Simulation summary

EAM (force field) predicts that Ni2Cu3 (C2/m) (remark: without LO-TO splitting) has a highest phonon wavenumber at q = 0 (without LO–TO splitting) of 267 cm-1.
MACE-MPA-0 (machine-learned potential) predicts that SnSiO4 (C2) (remark: without LO-TO splitting) has a highest phonon wavenumber at q = 0 (without LO–TO splitting) of 1078 cm-1.
PET-OMat-S+D3(BJ) (machine-learned potential) predicts that PbSnI4 (P2/m) (remark: without LO-TO splitting) has a highest phonon wavenumber at q = 0 (without LO–TO splitting) of 127 cm-1.
PBEsol predicts that TaSiC2 (P3m1) (remark: without LO-TO splitting) has a highest phonon wavenumber at q = 0 (without LO–TO splitting) of 821 cm-1.
PET-OMat-S (machine-learned potential) gives RuNi7Si4 (C2/m) (remark: without LO-TO splitting) a highest phonon wavenumber at q = 0 (without LO–TO splitting) of 418 cm-1.
PET-OMAD-S (machine-learned potential) gives WGeSi (I4mm) (remark: without LO-TO splitting) a highest phonon wavenumber at q = 0 (without LO–TO splitting) of 355 cm-1.
PBE predicts that Al2CS (P3m1) (remark: without LO-TO splitting) has a highest phonon wavenumber at q = 0 (without LO–TO splitting) of 717 cm-1.
PET-MAD-S 1.6 (machine-learned potential) gives Al4N3P (P3m1) (remark: without LO-TO splitting) a highest phonon wavenumber at q = 0 (without LO–TO splitting) of 774 cm-1.
PET-OMat-S (machine-learned potential) predicts that VCr3B3C (Amm2) (remark: without LO-TO splitting) has a highest phonon wavenumber at q = 0 (without LO–TO splitting) of 834 cm-1.
PBEsol gives InAlCTe (R3m) (remark: without LO-TO splitting) a highest phonon wavenumber at q = 0 (without LO–TO splitting) of 687 cm-1.
PBEsol gives Hg5S2Se2Te (Imm2) (remark: without LO-TO splitting) a highest phonon wavenumber at q = 0 (without LO–TO splitting) of 245 cm-1.
MACE-MPA-0 (machine-learned potential) predicts that Ga2CO (R3m) (remark: without LO-TO splitting) has a highest phonon wavenumber at q = 0 (without LO–TO splitting) of 572 cm-1.
SevenNet-l3i5+D3(BJ) (machine-learned potential) gives YSc2In3N6 (C2/m) (remark: without LO-TO splitting) a highest phonon wavenumber at q = 0 (without LO–TO splitting) of 589 cm-1.
PET-MAD-S 1.6 (machine-learned potential) gives Nb2AsP (Imm2) (remark: without LO-TO splitting) a highest phonon wavenumber at q = 0 (without LO–TO splitting) of 346 cm-1.
PBE gives Mn2ZnAl (P4/mmm) (remark: without LO-TO splitting) a highest phonon wavenumber at q = 0 (without LO–TO splitting) of 308 cm-1.
PBEsol predicts that TaNbRu2 (P2/m) (remark: without LO-TO splitting) has a highest phonon wavenumber at q = 0 (without LO–TO splitting) of 240 cm-1.